First-principles data

Calculations on neutral In on the Ga site (InGa) (site 1 of 2) in tetragonal InGa2AlP4 (I-4) (40-atom cell, chemical potentials of the pure elements) with DFT (PBEsol) yield an energy of formation of 0.56 eV. With PET-OMat-S (machine-learned potential), we obtain for V substituting for Nb in HfTaNb (P3m1) (1 in 9) a substitution energy E_sub of 0.31 eV. Calculations on SnSi5C2Ge4 (P1) with hybrid DFT (HSE06) yield a DOS within ~0.4 eV of EF of 0.137 states/eV per atom. With DFT (r2SCAN), we obtain for neutral Ge on the Cu site (GeCu) (site 2 of 4) in tetragonal Cu9Al2Ge (P4/mmm) (48-atom cell, chemical potentials of the pure elements) an energy of formation of 0.89 eV. With DFT (PBEsol), we obtain for Cd substituting for Pd (next to 6 Co, 2 Ni and 4 Pd) in Co7Pd3Ni2 (Amm2) (1 in 9) a DOS within ~0.4 eV of EF of 1.008 states/eV per atom, a spin polarization near EF of -64.59 %, a total magnetization of the cell of 42.14 Bohr magnetons and a largest on-site spin moment of 1.785 Bohr magnetons. With DFT (PBEsol), we obtain for a (001) film of FeAs (about 9 Å thick, with P for the outermost As) a vacuum work function of 4.91 eV. Calculations on a W atom occupying a Hf lattice site (WHf) in cubic Hf4Co7Ge6 (Im-3m) (site fraction 1/8) with hybrid DFT (HSE06) (remark: doubtful: the cell isn't fully relaxed) yield a substitution energy E_sub of -3.16 eV. With DFT (PBEsol), we obtain for the (1 1 0) surface plane of tetragonal Fe8Co (I4/mmm) (11.9 Å thick film) a DOS within ~0.2 eV of EF of 0.899 states/eV per atom, a spin polarization near EF of 6.25 % and a largest on-site spin moment of 2.637 Bohr magnetons. With PET-OMAD-S (machine-learned potential), we obtain for tetragonal AgSn (I4/m) a formation energy per atom of 0.02 eV/atom. Calculations on monoclinic Hf2Ni2BiSb (C2/m) with HSEsol (remark: doubtful: the average over energy may be far from the value at the Fermi level itself, and can even change the other way) yield a DOS within ~0.4 eV of EF of 0.438 states/eV per atom. With SG4, we obtain for the (1 1 0) surface plane of cubic RhInBi (F-43m) (6.8 Å thick film) a DOS within ~0.2 eV of EF of 0.657 states/eV per atom. Calculations on a Br atom occupying an O lattice site (BrO) in tetragonal Cs4RuO4 (I4/m) (site fraction 1/16) with DFT (r2SCAN) (remark: not the ground state) yield a mean dopant–nearest-neighbour distance of 3.362 angstrom and a change in cell volume per atom of 9.179 %. With DFT (PBEsol), we obtain for the (1 1 0) surface plane of orthorhombic CaRu2Ga3 (Cmcm) (6.0 Å thick film) a specific surface energy of 1.48 J/m². With r2SCAN+D4, we obtain for the (0 1 0) surface plane of monoclinic Zn2SeTe (Cm) (8.3 Å thick film) an electron affinity of 3.42 eV. Calculations on Sc2IrAg (Fm-3m) with hybrid DFT (HSE06) yield a DOS within ~0.4 eV of EF of 0.468 states/eV per atom. With hybrid DFT (HSE06), we obtain for a neutral Pt vacancy defect (VPt) (site 2 of 3) in orthorhombic Ti5Pt5Ge3Si2 (Imm2) (simulation box of 30 atoms) a calculated largest eigenvalue gap in the neighborhood of the Fermi level of 0.855 eV and a calculated HOMO-LUMO energy gap ΔEHL of 0.855 eV.